Sr2AuP in Fm-3m by r2SCAN+rVV10 -> shear modulus 31 GPa, Young's modulus 78 GPa
BaPbAl4O8 in P21 by r²SCAN -> shear modulus 42 GPa, Young's modulus 108 GPa
MgLuF5 in P21/c by r²SCAN -> shear modulus 26 GPa, Young's modulus 69 GPa
GaCo4LiO8 in P213 by r2SCAN+U -> shear modulus 88 GPa, Young's modulus 230 GPa
MoTa4C4 in I4/m by r²SCAN -> shear modulus 196 GPa, Young's modulus 480 GPa
Ni5Te4 in Pmm2 by r²SCAN -> shear modulus 36 GPa, Young's modulus 90 GPa
VMg4O5 in R-3m by r2SCAN+U -> shear modulus 130 GPa, Young's modulus 310 GPa
CaMgS2 in R-3m by r²SCAN -> shear modulus 45 GPa, Young's modulus 112 GPa
Y6Sr2SbSe7 in Fm-3m by GGA-PBEsol -> shear modulus 43 GPa, Young's modulus 107 GPa
ThAl3C3 in P63/mmc by r²SCAN -> shear modulus 132 GPa, Young's modulus 314 GPa
Co2BC in Amm2 by r²SCAN -> shear modulus 126 GPa, Young's modulus 320 GPa
AuGeP in R3m by r²SCAN -> shear modulus 37 GPa, Young's modulus 96 GPa
Hf3C2N in P-3m1 by r²SCAN -> shear modulus 202 GPa, Young's modulus 479 GPa
AlScO3 in R3c by r²SCAN -> shear modulus 110 GPa, Young's modulus 277 GPa; vs expt.: AlScO3 (perovskite, Pnma): shear modulus 140 GPa (isotropic aggregate value)
Ga4ZnSb4Te in P1 by r2SCAN+rVV10 -> shear modulus 32 GPa, Young's modulus 79 GPa
Ga2OF4 in P21/c by r²SCAN -> shear modulus 55 GPa, Young's modulus 140 GPa
ZnHgGeS4 in I-4 by r2SCAN+rVV10 -> shear modulus 19 GPa, Young's modulus 51 GPa
InGeTaO6 in P42nm by r²SCAN -> shear modulus 106 GPa, Young's modulus 276 GPa
YLa6S8 in Fm-3m by r2SCAN+rVV10 -> shear modulus 41 GPa, Young's modulus 104 GPa
Be8Ni4Co in P2/m by r²SCAN -> shear modulus 107 GPa, Young's modulus 268 GPa
K2Ge2TaNbO10 in Pna21 by r²SCAN -> shear modulus 44 GPa, Young's modulus 109 GPa
WSeS in P-6m2 by r2SCAN+D4 -> shear modulus 39 GPa, Young's modulus 93 GPa
Sn3AsTe2 in P-3m1 by r2SCAN+rVV10 -> shear modulus 27 GPa, Young's modulus 70 GPa
BiMg4Ba2Sb3 in P-3m1 by r²SCAN -> shear modulus 27 GPa, Young's modulus 65 GPa